First-principles data

Calculations on CdZnSeTe in #156 (uniaxial [11-20] strain of +0.8%) with SevenNet-0 (machine-learned potential) yield a lowest q = 0 optical phonon frequency ν_opt (minus sign if imaginary) of 39.66 cm⁻¹.